Within r2SCAN, Zn3AgPd2 (P4/mmm) is found to have an absorption cross section per unit volume of a small sphere in water from 400 to 700 nm of 33 μm²/μm³ and an absorption cross section per unit volume of a small sphere in water from 700 to 1350 nm of 2.1 μm²/μm³.
VSn2 (Fddd) was studied in r2SCAN, where its absorption cross section per unit volume of a small sphere in water from 400 to 700 nm equals 9.5 μm²/μm³ and its absorption cross section per unit volume of a small sphere in water from 700 to 1350 nm equals 3.9 μm²/μm³.
Ag2Mg3Y (C2/m) was studied in r2SCAN, where its absorption cross section per unit volume of a small sphere in water from 400 to 700 nm equals 20 μm²/μm³ and its absorption cross section per unit volume of a small sphere in water from 700 to 1350 nm equals 4.1 μm²/μm³.
Within r2SCAN, Sr6Li23 (Fm-3m) is found to have an absorption cross section per unit volume of a small sphere in water from 400 to 700 nm of 121 μm²/μm³ and an absorption cross section per unit volume of a small sphere in water from 700 to 1350 nm of 2.1 μm²/μm³.
Within r2SCAN+rVV10, La4Sb2TeS (Imma) is found to have an absorption cross section per unit volume of a small sphere in water from 400 to 700 nm of 11 μm²/μm³ and an absorption cross section per unit volume of a small sphere in water from 700 to 1350 nm of 15 μm²/μm³.
Within r2SCAN+rVV10, Ag2Te (P42_12) is found to have an absorption cross section per unit volume of a small sphere in water from 400 to 700 nm of 7.2 μm²/μm³ and an absorption cross section per unit volume of a small sphere in water from 700 to 1350 nm of 1.9 μm²/μm³.
Within r2SCAN, AgZnGa (I4mm) is found to have an absorption cross section per unit volume of a small sphere in water from 400 to 700 nm of 9.1 μm²/μm³ and an absorption cross section per unit volume of a small sphere in water from 700 to 1350 nm of 2.5 μm²/μm³.
Within r2SCAN, MgPt4ZnGa2 (R-3m) is found to have an absorption cross section per unit volume of a small sphere in water from 400 to 700 nm of 26 μm²/μm³ and an absorption cross section per unit volume of a small sphere in water from 700 to 1350 nm of 4.0 μm²/μm³.